Simulation summary

r2SCAN+U gives triclinic Sr₂CoIrO₆ (P1̄) a sizes of spin moments (with spin-orbit coupling, Co) of 2.63 μB, a sizes of spin moments (with spin-orbit coupling, Ir) of 1.05 μB and a sizes of spin moments (with spin-orbit coupling, O) of 0.17 μB.
r²SCAN predicts that hexagonal Hf₅Co₃ (P6₃/mcm) has a sizes of spin moments (with spin-orbit coupling, Co) of 0.12 μB.
r2SCAN+rVV10 predicts that triclinic AuIrF₆ (P1̄) has a sizes of spin moments (with spin-orbit coupling, Au) of 0.47 μB and a net spin moment (with spin-orbit coupling) of 1.73 μB per formula unit.
r2SCAN+rVV10 predicts that monoclinic CsGaUS₄ (P2₁/m) has a sizes of spin moments (with spin-orbit coupling, U) of 1.83 μB.
r²SCAN predicts that TiFeNiPt (Pmmm) has a sizes of spin moments (with spin-orbit coupling, Ti) of 0.70 μB, a sizes of spin moments (with spin-orbit coupling, Fe) of 2.60 μB, a sizes of spin moments (with spin-orbit coupling, Ni) of 0.28 μB and a net spin moment (with spin-orbit coupling) of 1.89 μB per formula unit.
r2SCAN+rVV10 predicts that monoclinic La₆RuTe₅ (C2/m) has a sizes of spin moments (with spin-orbit coupling, Ru) of 0.21 μB.
r2SCAN+U gives monoclinic CsCeI₄ (C2/c) a sizes of spin moments (with spin-orbit coupling, Ce) of 1.01 μB and a net spin moment (with spin-orbit coupling) of 0.99 μB per formula unit.
r²SCAN gives monoclinic Y₂Co₂Sn (C2/c) a sizes of spin moments (with spin-orbit coupling, Co) of 1.48 μB.
r²SCAN predicts that KPuN2 (R-3m) has a sizes of spin moments (with spin-orbit coupling, Pu) of 2.98 μB, a sizes of spin moments (with spin-orbit coupling, N) of 0.30 μB and a net spin moment (with spin-orbit coupling) of 2.85 μB per formula unit.
r²SCAN gives tetragonal CrPd₆Au (P4/mmm) a sizes of spin moments (with spin-orbit coupling, Cr) of 3.24 μB and a net spin moment (with spin-orbit coupling) of 0.00 μB per formula unit.
r2SCAN+U predicts that Cs2PuO4 (I4/mmm) has a sizes of spin moments (with spin-orbit coupling, Pu) of 1.69 μB.
r²SCAN gives tetragonal Sc₂ZnSn (P4/mmm) a sizes of spin moments (with spin-orbit coupling, Sc) of 0.36 μB.
r²SCAN gives Co2TaGa (Fm-3m) a sizes of spin moments (with spin-orbit coupling, Co) of 1.16 μB and a net spin moment (with spin-orbit coupling) of 2.00 μB per formula unit.
r²SCAN gives monoclinic Tl₂CaIrO₆ (P2₁/c) a sizes of spin moments (with spin-orbit coupling, Ir) of 0.48 μB and a net spin moment (with spin-orbit coupling) of 1.02 μB per formula unit.
r2SCAN+rVV10 gives monoclinic Tl₃La₂PuTe₆ (C2/m) a sizes of spin moments (with spin-orbit coupling, Pu) of 4.81 μB.
r²SCAN predicts that orthorhombic CrPd₆Au₅ (Immm) has a sizes of spin moments (with spin-orbit coupling, Cr) of 3.47 μB.
r2SCAN+U+rVV10 predicts that monoclinic NaPbMnCl₆ (C2) has a sizes of spin moments (with spin-orbit coupling, Mn) of 3.82 μB and a net spin moment (with spin-orbit coupling) of 4.00 μB per formula unit.
r2SCAN+U gives NiCmO3 (Pnma) a sizes of spin moments (with spin-orbit coupling, Ni) of 1.30 μB, a sizes of spin moments (with spin-orbit coupling, Cm) of 6.07 μB and a net spin moment (with spin-orbit coupling) of 7.83 μB per formula unit.
r²SCAN predicts that HfMnSi (I4/mmm) has a sizes of spin moments (with spin-orbit coupling, Mn) of 2.50 μB.
r2SCAN+U+rVV10 predicts that triclinic Tl₃Fe₂Cl₈ (P1̄) has a sizes of spin moments (with spin-orbit coupling, Fe) of 3.71 μB and a net spin moment (with spin-orbit coupling) of 9.00 μB per formula unit.
r²SCAN predicts that monoclinic Sr₂ScUS₆ (P2₁/c) has a sizes of spin moments (with spin-orbit coupling, U) of 1.07 μB.
r²SCAN predicts that monoclinic La₃FeAu (C2/m) has a sizes of spin moments (with spin-orbit coupling, La) of 0.17 μB and a sizes of spin moments (with spin-orbit coupling, Fe) of 2.51 μB.
r²SCAN gives MgZn2-type ThMn₂ a sizes of spin moments (with spin-orbit coupling, Mn) of 3.77 μB and a net spin moment (with spin-orbit coupling) of 0.12 μB per formula unit.
r2SCAN+rVV10 gives cubic (NH₄)₂ReBr₆ (Fm3̄m) a sizes of spin moments (with spin-orbit coupling, Re) of 1.91 μB.